DFT results

Task: estimate the PBE0-D3(BJ) result for gaseous Se(NCO)2.
Answer: Se-N distance (centre to ligand) 1.838 Å, intrinsic atomic orbital charge on the central Se 0.61 e and Bader charge on the central Se 0.91 e